Task: estimate the r2SCAN result for F(O)–F(O) in baddeleyite-type HfO₂ (q = -2, 3-fold coordinated O site, host O–Hf bond lengths 2.04–2.14 Å) (remark: such values missed their lab check, which had only other elements; the frozen core may make Hf's shifts 10 to 20% too large).
Answer: initial-state Hf 4f core-level binding energy shift relative to the pristine crystal for an atom 5.1 Å from the defect center -0.81 eV

Task: estimate the r2SCAN result for Hᵢ–Oᵢ in HfZrO₄ in Pc (polar o-phase, (001) planes stacked Hf/Zr/Hf/Zr, q = -1, O site with 2 × d(Hf–O) of 2.04–2.14 Å and 1 × d(Zr–O) of 2.17 Å) (remark: such values missed their lab check, which had only other elements).
Answer: initial-state Hf 4f core-level binding energy shift relative to the pristine crystal for an atom 1.8 Å from the defect center -0.24 eV, initial-state Zr 3d core-level binding energy shift relative to the pristine crystal for an atom 2.2 Å from the defect center 0.09 eV, initial-state Hf 4f core-level binding energy shift relative to the pristine crystal for an atom 2.7 Å from the defect center -0.18 eV, initial-state Zr 3d core-level binding energy shift relative to the pristine crystal for an atom 2.9 Å from the defect center -0.15 eV, initial-state Zr 3d core-level binding energy shift relative to the pristine crystal for an atom 3.8 Å from the defect center -0.25 eV and initial-state Hf 4f core-level binding energy shift relative to the pristine crystal for an atom 4.3 Å from the defect center -0.42 eV

Task: estimate the r2SCAN result for Hᵢ–Hᵢ in hafnon (HfSiO₄) (q = -2) (remark: such values missed their lab check, which had only other elements; the frozen core may make Hf's shifts 10 to 20% too large).
Answer: initial-state Hf 4f core-level binding energy shift relative to the pristine crystal for an atom 2.9 Å from the defect center -0.58 eV and initial-state Hf 4f core-level binding energy shift relative to the pristine crystal for an atom 3.3 Å from the defect center -0.91 eV